Simulation summary

LDA predicts that In2AlPSb2 (I-4m2, no. 119) has a formation energy of -0.1 eV/atom.
PET-OMat-S (machine-learned potential) predicts that ordered Mo0.5W2.5RuCN (C2, no. 5) has a formation energy of 0.0 eV/atom.
MS2 gives Zr2PdN (P63/mmc) a formation energy of -1.1 eV/atom.
optPBE-vdW gives CuHg2GaTe2S2 (C2, no. 5) a formation energy of -0.3 eV/atom.
SOGGA11 predicts that ordered Ge0.8Sn0.2S0.2Se0.8 (R3m, no. 160) has a formation energy of -0.2 eV/atom.
HSE06 predicts that Na2MgZnAs2 (P-4m2) has a formation energy of -0.5 eV/atom.
BEEF-vdW predicts that LiIBr2 (P63/mmc) has a formation energy of -1.0 eV/atom.
PBEsol gives ordered In0.25Ga0.5Al0.25P0.5As0.5 (Cm, no. 8) a formation energy of -0.3 eV/atom.